Simulation summary

Calculations on e + SiFCl2I → F + SiCl2I+ + 2e (dissociative ionization, gas phase) with CCSD(T)//ωB97X-D3(BJ) (remark: not checked against measurements) yield a reaction threshold energy from thermochemistry at 0 K of 14.07 eV.
Calculations on the gas-phase dissociative ionization e⁻ + AsH2(OtBu) → AsH(OtBu) + H⁺ + 2 e⁻ with r2SCAN-D4//ωB97X-D3(BJ) (remark: not checked against measurements) yield a reaction threshold energy from thermochemistry at 0 K of 16.40 eV.
With r2SCAN-D4//ωB97X-D3(BJ), we obtain for electron-impact ion-pair formation from gas-phase InCl2(AsH3) producing InCl2⁻ and AsH3⁺ (remark: not checked against measurements) a reaction threshold energy from thermochemistry at 0 K of 6.89 eV.
With ωB97M-V//ωB97X-D3(BJ), we obtain for the gas-phase ion-pair formation e⁻ + SiCl3(OiPr) → SiCl3⁻ + OiPr⁺ (rearranged) + e⁻ (remark: not checked against measurements) a reaction threshold energy from thermochemistry at 0 K of 7.68 eV.
With PBE0-D3(BJ)//ωB97X-D3(BJ), we obtain for the gas-phase dissociative electron attachment e⁻ + GeF4(NHMe2) → GeF3(NHMe2)⁻ (as loosely held pieces) + F (remark: not checked against measurements) a reaction threshold energy from thermochemistry at 0 K of 2.00 eV.
Calculations on dissociative electron ionisation of an isolated CoCl2(PH3) molecule giving neutral CoCl(PH3), Cl⁺ and 2 outgoing electrons with r2SCAN-D4//ωB97X-D3(BJ) (remark: not checked against measurements) yield a reaction threshold energy from thermochemistry at 0 K of 16.42 eV.
Calculations on the gas-phase dissociative electron attachment e⁻ + Mo(CO)5(CNMe) → Mo(CO)5 + CNMe⁻ (as loosely held pieces) (CNMe: methyl isocyanide) with ωB97M-V//ωB97X-D3(BJ) (remark: not checked against measurements) yield a reaction threshold energy from thermochemistry at 0 K of 2.00 eV.
Calculations on the gas-phase ion-pair dissociation e⁻ + AsFCl2 → AsFCl⁺ + Cl⁻ + e⁻ with CCSD(T)//ωB97X-D3(BJ) (remark: not checked against measurements) yield a reaction threshold energy from thermochemistry at 0 K of 8.55 eV.